Hf0.5Zr0.5O2 + 6.25 at.% Sc (cation basis), orthorhombic Pbca, antipolar, with 1.56% of O sites empty to balance the dopant charge, ε_xx = ε_yy = +1% referred to the polar phase's (001) plane, this phase's own lowest-energy orientation, one SQS realization, Hf15Zr15Sc2O63
functional: r²SCAN+rVV10
mean Bader charge of Sc: 2.12 e
mean Bader charge of Hf: 2.73 e
mean Bader charge of Zr: 2.69 e
mean Bader charge of O: -1.36 e